First-principles data

compound; symmetry; case; experiment; theory; remark; result
CaC2-type C₂Y; -; +2% axial strain along [110] at fixed cross-section; -; N12; without LO-TO splitting; top optical phonon 1715 cm-1
Ga₂S₄Te; C2/m; -; -; r2SCAN+D3(BJ); -; lowest optical phonon at the zone centre (negative if imaginary) 44.53 cm⁻¹
tetragonal SrHfO3; I4/mcm; -; SrHfO3 (Pnma): static permittivity = 31 (ceramic, at 1 MHz); r²SCAN; doubtful: two programs disagree under PBEsol; static permittivity 34.3
Sc2TaNbO8; C2; -; -; PBEsol; -; energy of formation -3.17 eV/atom